Crystal; Space group; System; Method; Absorption edge at α = 10 μm⁻¹ [eV]; Optical reflectivity at a wavelength of 589 nm [%]; n(589 nm); k at 589 nm; n(193 nm); k at 193 nm
AlO6Pb2Ta; P4/mmm, tetragonal; cell parameters taken from Pb2FeTaO6; evGW@r2SCAN; 4.917; 16.09; 2.340; 0.000; 3.299; 1.726